First-principles data

Formula, System, Method, Remark, Ti 2p3/2 core-level binding energy relative to EF (calibrated against one experimental peak) [eV]
clean TiN(100) surface, "surface Ti atom (bonded to 5 N, and to I of the adsorbate; 0.1 Å below the adsorbate-free surface's top heavy atom; one of 3 alike) beside reacted SiI4 (split into I3Si (on Ti) and I (on Ti)), adsorbed at an areal density of 0.86/nm²", PBEsol ΔSCF on r²SCAN+rVV10 geometries, "its lab check passed, but had no case like this; its calibration, in a metal, may not carry over; other products may be lower", 454.92